Calculated properties

Ir (space group Fm3̄m, No. 225), iodine interstitial (Iᵢ), under 1 bar of I2, if no compound forms | r²SCAN+rVV10 on rescaled r²SCAN geometries (remark: not checked against measurements; the small cell strains the interstitial, raising its energy) | log₁₀ solubility of I (I/host atomic ratio) at 100 °C -178.0 | log₁₀ solubility of I (I/host atomic ratio) at 400 °C -101.2 | log₁₀ solubility of I (I/host atomic ratio) at 800 °C -65.5
Rh (space group Fm3̄m, No. 225), I–vacancy complex, vacancies in equilibrium, under 1 bar each of HI and H2, if no compound forms | PBEsol on rescaled r²SCAN geometries (remark: not checked against measurements) | log₁₀ solubility of I (I/host atomic ratio) at 100 °C -36.1 | log₁₀ solubility of I (I/host atomic ratio) at 400 °C -22.3 | log₁₀ solubility of I (I/host atomic ratio) at 800 °C -15.8
Cu (space group Fm3̄m, No. 225), I–vacancy complex, vacancies in equilibrium, under 1 bar of I2, if no compound forms | RPBE on rescaled r²SCAN geometries (remark: not checked against measurements) | log₁₀ solubility of I (I/host atomic ratio) at 100 °C -43.4 | log₁₀ solubility of I (I/host atomic ratio) at 400 °C -26.1 | log₁₀ solubility of I (I/host atomic ratio) at 800 °C -18.0